Calculated properties

formula; space group; case; method; remark; surface energy [J/m2]; lab value
indium carbide InC; P6_3/mmc; (0001) face, 10.0 Å thick layer; PET-MAD-S 1.6 (machine-learned potential); -; 0.5; -
Pb2SnS2Te (11-20) surface; P3m1; 8.7 Å thick layer; PBEsol; doubtful: it includes the strain energy of another functional's geometry; 0.4; -
AlBNP (11-20) surface; P3m1; 6.3 Å thick layer; PBE; -; 1.2; -
chalcopyrite MgSiN2 (110) surface; -; 6.5 Å thick layer; MACE-MPA-0+D3(BJ) (machine-learned potential); -; 2.7; -
intermetallic CoNi2Cu (110) surface; Pmm2; 8.0 Å thick layer; MACE-MPA-0 (machine-learned potential); -; 1.9; -
GeSiCSn (11-20) surface; P3m1; 7.4 Å thick layer; PET-OMAD-S (machine-learned potential); -; 1.0; -
ordered PbS0.5Se0.5 (100) surface; Pmn2_1; 6.4 Å thick layer; PBEsol; -; 0.5; -
zinc-blende GaAs; F-43m; (110) surface, 8.1 Å film; PET-OMAD-S (machine-learned potential); -; 0.6; surface energy 0.73 J/m² (single crystal, (110) face, indentation bend fracture)
Fe2P-type Pd2Ge (10-10) surface; -; 11.6 Å thick layer; PBEsol; -; 1.5; -
T2-MgAl2C2 (10-11) surface; -; 7.9 Å thick layer; PET-MAD-S 1.6+D3(BJ) (machine-learned potential); -; 1.8; -
intermetallic AuCd (11-20) surface; R-3m; 7.5 Å thick layer; optB88-vdW; doubtful: it includes the strain energy of another functional's geometry; 0.8; -
rutile SnO2 (100) surface; P4_2/mnm; 4.8 Å thick layer; PBEsol; -; 1.3; -
GaAlNP (11-20) surface; P3m1; 3.5 Å thick layer; LDA; doubtful: it includes the strain energy of another functional's geometry; 0.6; -
AgCuBr2; P3m1; (11-20) surface, 8.3 Å film; PBE; -; 0.0; -
HgZn2SeTe2; P3m1; (11-20) surface, 4.3 Å film; PBEsol; -; 0.2; -
cobalt nickel silicide CoNiSi4; P4/mmm; (101) face, 9.3 Å thick layer; MACE-MPA-0 (machine-learned potential); -; 1.3; -
SnCd2Se2Te (11-20) surface; P-3m1; 8.3 Å thick layer; LDA; doubtful: it includes the strain energy of another functional's geometry; 0.5; -
delafossite LaCuO2 (10-10) surface; R-3m; 7.8 Å thick layer; MACE-MPA-0+D3(BJ) (machine-learned potential); -; 1.7; -
ordered Al0.5Ga0.5N (11-20) surface; P3m1; 6.3 Å thick layer; PBE; -; 1.9; -
Ru2FeSi; Fm-3m; (110) surface, 4.2 Å film; PBEsol; -; 2.8; -
FeSi-type OsSi (001) surface; P2_13; 9.5 Å thick layer; r2SCAN; doubtful: it includes the strain energy of another functional's geometry; 2.9; -
Ga3Al2As2Sb3 (010) surface; Cm; 8.4 Å thick layer; MACE-MPA-0 (machine-learned potential); -; 0.5; -
monoclinic NaOH (010) surface; -; 8.4 Å thick layer; PBE; doubtful: it includes the strain energy of another functional's geometry; 0.4; -
1T-LiTiS2 (10-10) surface; -; 5.9 Å thick layer; PET-OMat-S (machine-learned potential); -; 0.6; -